First-principles data

| Crystal | Symmetry | Case | Theory | Remark | Result |
|---|---|---|---|---|---|
| CaRhGeSi2 | No. 107 | - | HSEsol | - | density of states within about 0.2 eV of the Fermi level 0.300 states/eV per atom; elastic constant C11 95.96 GPa; elastic constant C12 133.2 GPa; elastic constant C13 94.17 GPa; elastic constant C33 185.5 GPa; elastic constant C44 42.87 GPa |
| MoZr2TiN4 | No. 65 | - | mTASK | - | density of states within about 0.2 eV of the Fermi level 0.302 states/eV per atom |
| Sr2AuCoSi2 | No. 115 | - | r²SCAN | not the ground state | density of states within about 0.2 eV of the Fermi level 0.515 states/eV per atom; spin polarisation near the Fermi level -0.55 %; largest spin moment on one atom 1.513 μB |
| ZrTiCSe | No. 187 | - | r²SCAN | - | density of states within about 0.2 eV of the Fermi level 0.247 states/eV per atom |
| Sc2Se | P-3m1 | - | GGA-PBEsol | - | density of states within about 0.2 eV of the Fermi level 1.148 states/eV per atom; mean Fermi velocity 1.905 10⁵ m/s; Drude plasma energy (mean over directions) 2.402 eV; Drude plasma energy (in the basal plane) 2.311 eV; Drude plasma energy (along c) 2.574 eV; resistivity times mean free path, ρλ (mean over directions) 20.55 10⁻¹⁶ Ω m² |
| ScPtLi2 | No. 123 | at 10 GPa | sX-LDA | - | density of states within about 0.2 eV of the Fermi level 0.498 states/eV per atom; mean Fermi velocity 4.863 10⁵ m/s |
| titanium(IV) telluride | No. 186 | +3% biaxial strain in the (0001) plane | DFT-LDA | - | density of states within about 0.2 eV of the Fermi level 0.516 states/eV per atom; energy relative to the unstrained cell 13.94 meV/atom; mean in-plane stress, positive in tension 2.751 GPa |
| RuCoAl2 | No. 225 | - | optB88-vdW | - | density of states within about 0.2 eV of the Fermi level 0.532 states/eV per atom; mean Fermi velocity 4.846 10⁵ m/s |